a shorted capacitor of wurtzite Al0.67Sc0.33N (0001) on Pt(111) and under Zr-ended ZrN(111) (8 cation planes thick, ordered alloy with zigzag chains of the rarer cation, fcc Pt and rock-salt ZrN strained to fit the film, abrupt single-domain model, polarized away from the top interface) was studied in spin-polarized r²SCAN+rVV10 on geometries relaxed without spin (remark: the same calculation in HSE06 missed its lab check), where its n-type Schottky barrier with polarisation pointing away from the interface equals 0.99 eV, its Schottky barrier for electrons Φ_Bn (P toward the contact) equals 2.26 eV, its p-type SBH (polarization away from the interface) equals 2.40 eV and its hole SBH at the interface on the head side of the polarization vector equals 1.14 eV.

Within PBEsol on r²SCAN+rVV10 geometries, the short-circuited Pd(111)/Pca2_1-Hf0.5Zr0.5O2(001)/Pd(111) heterostructure (ferroelectric: ordered alloy, 8 cation layers, single domain, electrodes: FCC Pd strained to the ferroelectric, interfaces: abrupt, polarization reference: cubic fluorite) (remark: the same calculation in HSE06 missed its lab check; the electrode is strained by up to 5.4%) is found to have an n-type Schottky barrier with polarisation pointing away from the interface of 2.06 eV, a Schottky barrier for electrons Φ_Bn (P toward the contact) of 2.69 eV, a p-type SBH (polarization away from the interface) of 1.98 eV and a hole SBH at the interface on the head side of the polarization vector of 1.35 eV.

tetragonal-phase (P4mm) PbZr0.5Ti0.5O3(001) with SrO-terminated SrVO3(001) top and bottom contacts shorted together (17 cation layers thick, (Zr,Ti)O2-terminated, ordered alloy, cubic perovskite SrVO3 electrodes strained to the film, abrupt single-domain model) was studied in LDA on r²SCAN+rVV10 geometries (remark: the same calculation in HSE06 missed its lab check; sensitive to spin; carriers spilled into the film in r2SCAN+rVV10, so barriers and fields reflect a pinned band edge, not the interface), where its n-type Schottky barrier with polarisation pointing away from the interface equals 1.31 eV, its Schottky barrier for electrons Φ_Bn (P toward the contact) equals -0.34 eV, its p-type SBH (polarization away from the interface) equals 1.06 eV and its hole SBH at the interface on the head side of the polarization vector equals 2.71 eV.

a shorted capacitor of monoclinic (P21/c) ZrO2 (001) between O-ended RuO2(100) electrodes (8 cation planes thick, clamped to the polar phase's lattice, twofold axis a along the polar phase's long axis, rutile RuO2 strained to fit the film, abrupt single-domain model) was studied in RPBE on r²SCAN+rVV10 geometries (remark: the same calculation in HSE06 missed its lab check; an electrode reconstructed), where its n-type Schottky barrier height Φ_Bn (mean of the two interfaces) equals 2.26 eV and its hole barrier height averaged over both interfaces equals 1.50 eV.

a polar orthorhombic Hf0.5Zr0.5O2(111) thin film (space group Pca2_1) with rhodium (111) top and bottom electrodes shorted together (6 cation planes thick, ordered alloy, fcc Rh strained to fit the film, abrupt single-domain model, polarization counted from cubic fluorite, with 1 O removed for each outermost cation at its top interface, polarized away from the top interface) was studied in PBEsol with a finer k-mesh on r²SCAN+rVV10 geometries (remark: the same calculation in HSE06 missed its lab check), where its n-type Schottky barrier with polarisation pointing away from the interface equals 1.42 eV, its Schottky barrier for electrons Φ_Bn (P toward the contact) equals 1.83 eV, its p-type SBH (polarization away from the interface) equals 2.59 eV and its hole SBH at the interface on the head side of the polarization vector equals 2.19 eV.

Within TASK on r²SCAN+rVV10 geometries, the short-circuited Ru(0001)/Pca2_1-Hf0.5Zr0.5O2(111)/Ru(0001) heterostructure (thickness 6 cation planes, ordered alloy, hcp Ru electrodes strained onto the film, abrupt single-domain, P with respect to cubic fluorite, top interface with its first electrode layer replaced by Mo, P directed toward the top) (remark: the same calculation in HSE06 missed its lab check) is found to have an n-type Schottky barrier with polarisation pointing away from the interface of 2.12 eV, a Schottky barrier for electrons Φ_Bn (P toward the contact) of 1.58 eV, a p-type SBH (polarization away from the interface) of 3.20 eV and a hole SBH at the interface on the head side of the polarization vector of 3.74 eV.

Within LDA on r²SCAN+rVV10 geometries, a zero-bias junction of FE ZrO2(001) (Pca2_1) with N-terminated TiN(111) on both sides (8 cation layers, rock-salt TiN strained to match the film, abrupt interfaces, single domain, polarization referenced to cubic fluorite) (remark: the same calculation in HSE06 missed its lab check; an electrode reconstructed) is found to have an n-type Schottky barrier with polarisation pointing away from the interface of 2.04 eV, a Schottky barrier for electrons Φ_Bn (P toward the contact) of 3.57 eV, a p-type SBH (polarization away from the interface) of 1.80 eV and a hole SBH at the interface on the head side of the polarization vector of 0.27 eV.

a zero-bias junction of FE Hf0.5Zr0.5O2(001) (Pca2_1) with Ti-terminated TiC(111) on both sides (8-cation-layer ordered-alloy film, NaCl-type TiC coherently strained to it, single domain, atomically abrupt interfaces, cubic fluorite as the polarization reference) was studied in TASK on r²SCAN+rVV10 geometries (remark: the same calculation in HSE06 missed its lab check; the film became distorted at an interface), where its Schottky barrier for electrons Φ_Bn (P toward the contact) equals 0.40 eV.

a shorted capacitor of wurtzite Al0.67Sc0.33N (0001) on Mo(110) and under Ru(0001) (8 cation planes thick, ordered alloy with zigzag chains of the rarer cation, bcc Mo and hcp Ru strained to fit the film, abrupt single-domain model, polarized toward the top interface) was studied in PBEsol on r²SCAN+rVV10 geometries (remark: the same calculation in HSE06 missed its lab check), where its n-type Schottky barrier with polarisation pointing away from the interface equals 0.84 eV, its Schottky barrier for electrons Φ_Bn (P toward the contact) equals 1.34 eV, its p-type SBH (polarization away from the interface) equals 2.03 eV and its hole SBH at the interface on the head side of the polarization vector equals 1.53 eV.

a wurtzite-phase Al0.67Sc0.33N (0001) layer between two grounded Ru (0001) contacts (8 cation planes thick, ordered alloy with zigzag chains of the rarer cation, hcp Ru strained to fit the film, abrupt single-domain model, with 1 N added for each outermost cation at its top interface, polarized toward the top interface) was studied in r²SCAN+rVV10 (remark: the same calculation in HSE06 missed its lab check), where its n-type Schottky barrier with polarisation pointing away from the interface equals 1.54 eV, its Schottky barrier for electrons Φ_Bn (P toward the contact) equals 1.97 eV, its p-type SBH (polarization away from the interface) equals 1.83 eV and its hole SBH at the interface on the head side of the polarization vector equals 1.41 eV.

a zero-bias junction of FE Hf0.5Zr0.5O2(001) (Pca2_1) with O-terminated RuO2(100) on both sides (8 cation planes thick, ordered alloy, rutile RuO2 strained to fit the film, abrupt single-domain model, polarization counted from cubic fluorite, with 1/2 O removed and 1/2 N added for each outermost cation at its top interface, polarized toward the top interface) was studied in TASK on r²SCAN+rVV10 geometries (remark: the same calculation in HSE06 missed its lab check; an electrode reconstructed; the film became distorted at an interface), where its n-type Schottky barrier with polarisation pointing away from the interface equals 4.39 eV, its Schottky barrier for electrons Φ_Bn (P toward the contact) equals 2.32 eV, its p-type SBH (polarization away from the interface) equals 0.95 eV and its hole SBH at the interface on the head side of the polarization vector equals 3.01 eV.

Within PBEsol on r²SCAN+rVV10 geometries, the short-circuited W(110)/Pca2_1-Hf0.5Zr0.5O2(001)/W(110) heterostructure (8 cation planes thick, ordered alloy, bcc W strained to fit the film, abrupt single-domain model, polarization counted from cubic fluorite, with V in place of all the outermost cations and 1/2 O added for each outermost cation at its top interface, polarized toward the top interface) (remark: the same calculation in HSE06 missed its lab check; sensitive to spin) is found to have an n-type Schottky barrier with polarisation pointing away from the interface of 1.34 eV, a Schottky barrier for electrons Φ_Bn (P toward the contact) of 2.19 eV, a p-type SBH (polarization away from the interface) of 2.72 eV and a hole SBH at the interface on the head side of the polarization vector of 1.88 eV.